{"compound": "monoclinic C5H4Br2OS2", "space_group": "C2/c, No. 15", "method": "HSE06+D3(BJ)", "calculated band-gap energy [eV]": 3.67}
{"compound": "rhombohedral InSbF6", "space_group": "R-3, No. 148", "method": "hybrid DFT (HSE06)", "remark": "doubtful: two programs disagree under PBEsol", "calculated band-gap energy [eV]": 4.49}
{"compound": "SnGeSSe3", "space_group": "P3m1", "system": "+2.4% biaxial strain in the (0001) plane, other dimensions held", "method": "HSE06+D3", "calculated band-gap energy [eV]": 0.71}
{"compound": "tetragonal LuMg5", "space_group": "P4/mmm, No. 123", "method": "hybrid DFT (HSE06)", "calculated band-gap energy [eV]": 0.00}
{"compound": "tetragonal W5VTa4", "space_group": "P4/mmm, No. 123", "method": "hybrid DFT (HSE06)", "calculated band-gap energy [eV]": 0.00}
{"compound": "rhombohedral LaYSbBi", "space_group": "R3m, No. 160", "system": "uniaxially strained by +1% along [11-20]", "method": "hybrid DFT (HSE06)", "calculated band-gap energy [eV]": 0.00}
{"compound": "tetragonal TaTl2KSe4", "space_group": "I-42m, No. 121", "method": "rVV10", "calculated band-gap energy [eV]": 1.96}
{"compound": "trigonal Ba3SSe2", "space_group": "P-3m1, No. 164", "system": "ε_biax = +2% in the (11-20) plane", "method": "TASK", "calculated band-gap energy [eV]": 3.44}
{"compound": "NiOF3", "space_group": "C2/m", "method": "PBEsol+DMFT", "remark": "doubtful: the run may have ended in a false, metastable or unconverged electronic or spin state", "calculated band-gap energy [eV]": 1.72}
{"compound": "orthorhombic C7H9N", "space_group": "Fdd2, No. 43", "method": "r2SCAN+D3(BJ)", "calculated band-gap energy [eV]": 4.23}
{"compound": "tetragonal ZnMnLa2As2S2", "space_group": "P-4m2, No. 115", "method": "hybrid DFT (HSE06)", "calculated band-gap energy [eV]": 0.81}
{"compound": "monoclinic HgPbBaO2Cl2", "space_group": "Cm, No. 8", "system": "fixed BaPbHgO2Br2 cell", "method": "vdW-DF-C09", "calculated band-gap energy [eV]": 2.68}
{"compound": "Ca6SnSiO2", "space_group": "P4/mmm", "system": "+2.4% biaxial strain in the (110) plane, other dimensions held", "method": "r2SCANh", "calculated band-gap energy [eV]": 0.48}
{"compound": "HfFeRhIn", "space_group": "F-43m", "system": "on the lattice of HfFeRhAl", "method": "PBEsol+DMFT", "calculated band-gap energy [eV]": 0.00}
{"compound": "Bi4Se7S", "space_group": "Cm", "method": "HSE06+D3(BJ)", "calculated band-gap energy [eV]": 1.31}
{"compound": "W3VCrN5", "space_group": "R3m", "system": "at 1.5 GPa", "method": "PBEsol+DMFT", "remark": "not the ground state", "calculated band-gap energy [eV]": 0.00}